| Compound | Space group | Case | Method | Remark | Result |
|---|---|---|---|---|---|
| monoclinic Al5N4As | Cm | - | GGA-PBEsol | - | electronic density of states near the Fermi level (within about 0.4 eV) 0.089 states/eV per atom |
| monoclinic TiMo6Al | C2/m | neutral Mo vacancy (next to 1 Al, 10 Mo and 3 Ti), 24-atom cell | GGA-PBEsol | - | electronic density of states near the Fermi level (within about 0.4 eV) 0.848 states/eV per atom |
| monoclinic In5S7 | C2/m | - | rMGGAC | - | electronic density of states near the Fermi level (within about 0.4 eV) 0.177 states/eV per atom |
| ScIBr | P21/m | - | DFT-LDA | - | electronic density of states near the Fermi level (within about 0.4 eV) 0.730 states/eV per atom |
| AlB6P5As2 | Cm | neutral As vacancy (next to 1 B), 42-atom cell | GGA-PBEsol | doubtful: the average over energy may be far from the value at the Fermi level itself, and can even change the other way | electronic density of states near the Fermi level (within about 0.4 eV) 0.084 states/eV per atom |
| Nb2VCN2 | Pm | O substituting for C (site 1 of 2), 1 in 4 | HSE | - | electronic density of states near the Fermi level (within about 0.4 eV) 0.288 states/eV per atom |
| orthorhombic HfTa3C4 | Cmmm | - | HSE12s | - | electronic density of states near the Fermi level (within about 0.4 eV) 0.242 states/eV per atom |
| AlB2-type MoB2 | - | neutral C interstitial, 24-atom cell | DFT-LDA | - | electronic density of states near the Fermi level (within about 0.4 eV) 0.352 states/eV per atom |
| orthorhombic Sc3Cu2Ga3 | Cmcm | Sn replacing Ga (10-fold site), 1 in 18 | GGA-PBEsol | - | electronic density of states near the Fermi level (within about 0.4 eV) 0.662 states/eV per atom |
| tetragonal ScZr3Sn2 | P-4m2 | Sb replacing Sn, 1 in 8 | HISS | - | electronic density of states near the Fermi level (within about 0.4 eV) 0.606 states/eV per atom |
| tetragonal Ba2AuAg3Sn4 | P-4m2 | neutral Ba vacancy, 30-atom cell | optB88-vdW | - | electronic density of states near the Fermi level (within about 0.4 eV) 0.514 states/eV per atom |
| CaNi2Pd2Ga6 | Amm2 | - | AM05 | - | electronic density of states near the Fermi level (within about 0.4 eV) 0.379 states/eV per atom |
| orthorhombic WIrCo2 | Ama2 | - | r²SCAN | - | electronic density of states near the Fermi level (within about 0.4 eV) 0.555 states/eV per atom; spin polarization around the Fermi energy 2.07 %; largest atomic spin magnetic moment 1.137 Bohr magnetons |
| triclinic Pd8GaTe2 | P-1 | Mn replacing Pd (next to 8 Pd and 3 Te), 1 in 24 | GGA-PBEsol | - | electronic density of states near the Fermi level (within about 0.4 eV) 0.426 states/eV per atom; spin polarization around the Fermi energy -3.42 %; cell spin magnetic moment 4.37 Bohr magnetons; largest atomic spin magnetic moment 4.000 Bohr magnetons |
| rhombohedral CoAg3Al3 | R3m | neutral Ag vacancy (site 1 of 3), 28-atom cell | DFT-LDA | - | electronic density of states near the Fermi level (within about 0.4 eV) 0.556 states/eV per atom; spin polarization around the Fermi energy -22.33 % |
| hexagonal Zr3Nb2Ge3 | P6_3/mcm | - | optB88-vdW | - | electronic density of states near the Fermi level (within about 0.4 eV) 0.605 states/eV per atom |